## Zn6S5Se (P3m1)
B3PW91 results
calculated lowest direct band-gap energy E_dir: 3.060 eV

## Ca2MgB2O6 (C2/m)
PBEsol+D3(BJ) results
remark: doubtful
hole conductivity effective mass (directional harmonic mean): 1.445 m₀